DFT results

Within r²SCAN+rVV10, ZnEt2 adsorbed on fluorinated bixbyite In2O3(111), with 10.1 F per nm² (molecular adsorption, coverage 0.56 nm⁻²) (remark: the gap nearly closes, so it's sensitive to the cell and method; one of several forms of this termination; at best metastable, as a reacted form is lower in r2SCAN+rVV10) is found to have a shortest bond from adsorbate Zn to surface O of 2.08 Å, a shortest bond from adsorbate Zn to surface F of 1.98 Å, a largest change in Zn-C bond length on adsorption of 0.210 Å and a largest change in C-C bond length on adsorption of -0.041 Å.